Simulation summary

anti-K2NiF4-type Ca₄As₂O, Ge atom occupying an As lattice site (Ge_As) | r²SCAN, against HSE06's band edges | deepest defect transition level, from the nearer of the VBM and CBM 0.78 eV | acceptor transition level of the dopant relative to the valence-band maximum 0.78 eV
laihunite (Fe₃Si₂O₈) | r²SCAN+U | D_calc 4.08 g/cm3 | formation energy ΔE_cp relative to the most competing phases 44 meV atom⁻¹; vs experimental value: density 3.967 g/cm³ (laihunite, directly measured, natural mineral)
Sc2NiSi3 (space group Pmmn) | r2SCAN | D_calc 4.07 g/cm3 | formation energy ΔE_cp relative to the most competing phases 7 meV atom⁻¹ | energy of cohesion 5.24 eV/atom | total density of states (TDOS) at E_F 0.34 per eV per atom
Re2Al (space group I4/mmm) | r²SCAN+rVV10 | B_0 281 GPa
Ba4 O12 Ti3 Zr1 (space group I4mm) | r²SCAN (on a learned potential's structures, which DFT didn't relax again where its forces were small, with any size correction from that potential's own relaxations) | migration energy E_m for 3D diffusion of H_i 0.547 eV
Sr12Ga14O33 (space group I-4), (100) surface | r2SCAN | non-dissociative CH₄ adsorption energy with the r2SCAN functional -0.24 eV
Ba2 Si1 Te4 (space group P2₁/m) | r²SCAN+rVV10 | B_0 26 GPa
Ru1 Ta4 (space group I4/m) | r²SCAN+rVV10 | net spin moment 0.0 μ_B/atom